Computed values

crystal; space group; theory; electron-phonon resistivity at 300 K [μΩ·cm]; measured
LiMgIrZn; F-43m; r²SCAN; 6.3; -
Pd3CdTl2; P6/mmm; GGA-PBEsol; 11.8; -
TaSb; P-6m2; r²SCAN; 29.7; -
OsRhAl2; Fm-3m; r²SCAN; 2.6; -
NiAs-type TiAs; P63/mmc; GGA-PBEsol; 37.5; -
CoCu2Be2; I4/mmm; GGA-PBEsol; 5.0; -
HfCu2P2; P-3m1; r²SCAN; 25.1; -
NaLiNiH4; Pmmm; GGA-PBEsol; 10.3; -
LiZn2Al; P-6m2; r²SCAN; 11.1; -
TiAl3-type NbGa3; -; GGA-PBEsol; 24.2; -
RbK7ZnSn; P3m1; r²SCAN; 7.0; -
Cu (copper); -; r²SCAN; 1.7; resistivity 1.72 μΩ cm (fcc, 293 K)
LaYAg2; Fm-3m; r²SCAN; 29.2; -
PtZnGa; F-43m; GGA-PBEsol; 8.7; -
Be2ZnP2; P-3m1; r²SCAN; 71.9; -
LiPt2Ga; I4/mmm; GGA-PBEsol; 3.7; -
LiCaAuSn; F-43m; GGA-PBEsol; 48.6; -
Ca3Rh4Ge4; I-43m; GGA-PBEsol; 67.1; -
Sc3PbN; Pm-3m; GGA-PBEsol; 35.1; -
ZrPtAl; P-62m; r²SCAN; 61.2; -
Pt4Be3; I4/mmm; r²SCAN; 6.9; -
ThAg2; P6/mmm; r²SCAN; 20.6; -
K3H; P-3m1; GGA-PBEsol; 11.2; -
AcPd3; Pm-3m; GGA-PBEsol; 6.6; -